Task: estimate the PBE0-D3(BJ) result for the gas-phase reaction Ir(dmamp)3 → Ir(dmamp)2 + dmamp (dmamp: 1-dimethylamino-2-methyl-2-propoxo).
Answer: reactant Ir-O distance to the leaving group 1.999 Å, reactant Ir-N distance to the leaving group 2.238 Å, total Wiberg-Mayer bond order to the leaving ligand 0.89, q_Bader(LG), reactant (LG = leaving group) -0.44 e and D_e to unrelaxed fragments 496 kJ mol⁻¹